With MS0, we obtain for Sr₂GeSe₃ in #164 (on the lattice of Sr2SnSe3) a computed electronic band gap of 1.79 eV.
With HISS, we obtain for Hf3Ni2Ga in P4/mmm a density of states within about 0.2 eV of the Fermi energy of 0.572 states/eV per atom.
With HSE03, we obtain for Al3As2Sb in Cmc21 (on the lattice of Ga3As2Sb) a computed smallest valence-to-conduction band gap at the same k-point of 1.752 eV.
With optB88-vdW, we obtain for In₂AlGaAs₂Sb₂ in #6 (remark: without LO-TO splitting) a highest Γ-point phonon frequency of 314 cm^-1.
With BEEF-vdW, we obtain for nickel monoaluminide (NiAl) in #59 a lowest optical phonon frequency at Γ (imaginary shown as negative) of 126.2 cm^-1.
Calculations on Cu2In4BiSbTe4 in C222 with HSE06 yield a computed electronic band gap of 0.32 eV.
With PBEsol, we obtain for RbAu₂SbSe₄ in #23 (at 1.5 GPa) a mean atomic volume of 28.1 A^3/atom.
With r²SCAN+D3(BJ), we obtain for laitakarite (Bi₄Se₃) (+2% biaxial strain in the (0001) plane) a total energy per atom referenced to zero strain of 5.409 meV/atom and an average in-plane stress (tensile positive) of 1.399 GPa.
With optB88-vdW, we obtain for HfTiGa₂ in #123 a mean atomic volume of 17.2 A^3/atom.
With WC, we obtain for wurtzite GaAs in P63mc a computed electronic band gap of 0.42 eV. When GaAs (phase not stated) is measured, the band gap is 1.4 eV (n+ layer, rounded value).
With r2SCAN, we obtain for MgB₂SiO₆ in #148 an effective mass of electrons of 1.25 m_e.
With PBEsol, we obtain for Ti₂PdAu₃ in #99 a mean atomic volume of 16.0 A^3/atom.
With PBEsol+D3, we obtain for MgS in P42/mnm (+2% biaxial strain in the (110) plane) a computed electronic band gap of 3.01 eV.
With TASK, we obtain for ScYAl₂N₄ in #10 an effective mass of electrons of 0.38 m_e.
With OFR2, we obtain for ZrCoNiSi₂ in #119 an enthalpy of formation of -0.80 eV atom⁻¹.
With r2SCAN, we obtain for MgCd₄Se₅ in #119 an effective mass of electrons of 0.13 m_e.